* m-HfO₂, Mg_Hf–Cuᵢ center, lowest-energy configuration for each charge state: HSE06 (remark: the supercell may bias an open shell's anisotropy; not checked against measurements) (+1/0) charge transition level above the VBM at -1.5% hydrostatic volume change 1.137 eV, (+1/0) charge transition level above the VBM at +1.5% hydrostatic volume change 1.135 eV, Fermi level above EV at which the stable charge state changes between +1 and 0, with -2% biaxial strain in the (001) plane 1.184 eV, Fermi level above EV at which the stable charge state changes between +1 and 0, with +2% biaxial strain in the (001) plane 1.130 eV, (+1/0) charge transition level above the VBM at -1% strain under uniaxial stress along [100] 1.135 eV, (+1/0) charge transition level above the VBM at +1% strain under uniaxial stress along [100] 1.125 eV
* wurtzite GaN (P63mc), vacancy of Ga next to a vacancy of N, in its lowest form at each charge: HSE06 (remark: its two charges lie on unlike sites or axes; not checked against measurements) (-1/-2) charge transition level above the VBM at -1.5% hydrostatic volume change 1.828 eV, (-1/-2) charge transition level above the VBM at +1.5% hydrostatic volume change 1.833 eV, Fermi level above EV at which the stable charge state changes between -1 and -2, with -2% biaxial strain in the (001) plane 1.676 eV, Fermi level above EV at which the stable charge state changes between -1 and -2, with +2% biaxial strain in the (001) plane 1.799 eV, thermodynamic transition level (-1/-2) relative to the valence band maximum, uniaxial stress along [100] giving -1% strain, energetically preferred orientation 1.816 eV, thermodynamic transition level (-1/-2) relative to the valence band maximum, uniaxial stress along [100] giving +1% strain, energetically preferred orientation 1.836 eV